CeFe3B2 (Cmmm) was studied in r2SCAN, where its unscreened plasma energy of free electrons equals 3.27 eV, its least unscreened plasma energy over polarisations equals 2.77 eV, its lowest plasmon equals 14.06 eV, its plasmonic quality −ε1/ε2 at 633 nm equals 0.04, its sunlight absorbed by an opaque piece equals 42 % and its daylight through a 10 nm film equals 22 %.